First-principles data

Compound & Symmetry & Case & Theory & Remark & Result \\
\hline
monoclinic N3 Nb5 V1 & Cm & (001) in-plane biaxial strain of +1.5% & r²SCAN+rVV10 & - & DOS within ~0.2 eV of E$_{F}$ 0.437 states/eV per atom \\
TiSi & F-43m & - & GGA-PBE & doubtful: it includes the strain energy of another functional's geometry & relative energy vs. the Pnma polymorph 1381 meV atom⁻¹ \\
tetragonal Ag4 I2 Se2 Sr1 & P4/mmm & - & GGA-PBEsol & - & m$_{e}$* 0.51 mₑ \\
Ba2AgSb & Fm-3m & -1% biaxial strain in the (110) plane & GGA-PBE & doubtful: the gap is so narrow that the bands may be inverted & m$_{e}$* 0.15 mₑ \\